First-principles data

1. orthorhombic AlAs3Ca3 (Pnma), (100) surface plane: the study of adsorption in HSE06+D4 (starting from r²SCAN's structures) adsorption energy of CO by HSE06+D4 -0.56 eV
2. rhombohedral Cl6Cu2Re (R-3), (0001) surface plane, slab: large: the study of adsorption in HSE06+D4 (starting from r²SCAN+rVV10's structures) adsorption energy of CO by HSE06+D4 -0.58 eV
3. PdF2 (P21/c), (100) surface, slab: large: the study of adsorption in HSE06+D4 (starting from r²SCAN's structures) adsorption energy of CO by HSE06+D4 -0.25 eV
4. monoclinic ClMoO4Tm (C2/m), (001) surface plane: the study of adsorption in HSE06+D4 (starting from r²SCAN's structures) adsorption energy of CO by HSE06+D4 -0.51 eV, adsorption energy of H2O by HSE06+D4 -0.95 eV, adsorption energy of CO less that of H2O by HSE06+D4 0.44 eV
5. monoclinic Ge4NiPd3 (P21/m), (012) surface plane: the study of adsorption in HSE06+D4 (starting from r²SCAN's structures) adsorption energy of CO by HSE06+D4 -1.14 eV
6. orthorhombic NO2SmTi (Pmn21), (010) surface plane: the study of adsorption in HSE06+D4 (starting from r²SCAN's structures) adsorption energy of CO by HSE06+D4 -0.47 eV
7. rhombohedral Al2C3V5 (R-3m), (0001) surface plane: the study of adsorption in HSE06+D4 (starting from r²SCAN's structures) adsorption energy of CO by HSE06+D4 -2.59 eV
8. TmMoO4Br (C2/m), (001) surface: the study of adsorption in HSE06+D4 (starting from r²SCAN's structures) adsorption energy of CO by HSE06+D4 -0.54 eV, adsorption energy of H2O by HSE06+D4 -1.01 eV, adsorption energy of CO less that of H2O by HSE06+D4 0.47 eV
9. CuGaGeTe4 (I-4), (001) surface, slab: large: the study of adsorption in HSE06+D4 (starting from r²SCAN+rVV10's structures) adsorption energy of CO by HSE06+D4 -0.23 eV
10. Sc2Te3 (C2/c), (101) surface: the study of adsorption in HSE06+D4 (starting from r²SCAN's structures) adsorption energy of CO by HSE06+D4 -0.80 eV
11. NiPdAl3 (P3m1), (0001) surface: the study of adsorption in HSE06+D4 (starting from r²SCAN's structures) adsorption energy of CO by HSE06+D4 -1.43 eV
12. monoclinic BiCuO2 (P21/m), (100) surface plane, slab: large: the study of adsorption in HSE06+D4 (starting from r²SCAN's structures) adsorption energy of CO by HSE06+D4 -1.06 eV